DFT results

r2SCAN+rVV10 predicts that Tl2RaO2 [R-3m] has a valence-band hole effective mass within the ab plane of 0.80 m0 and a hole eff. mass (c direction) of 0.50 m0. DFT-r2SCAN gives monoclinic yttrium bismuth oxide (YBiO4) [P2/c] a hole eff. mass (41° from c) of 1.7 m0, a hole mass 41° off the bc-plane normal of 3.8 m0 and a hole effective mass along the b axis of 12 m0. DFT-r2SCAN gives orthorhombic CuOScSe [P222_1] a hole eff. mass (c direction) of 0.76 m0, an a-axis hole effective mass of 1.0 m0 and a hole effective mass along the b axis of 3.4 m0. DFT-r2SCAN gives orthorhombic hafnium oxide (HfO2) [P2_12_12] a hole effective mass along the b axis of 1.8 m0, an a-axis hole effective mass of 2.3 m0 and a hole eff. mass (c direction) of 4.9 m0.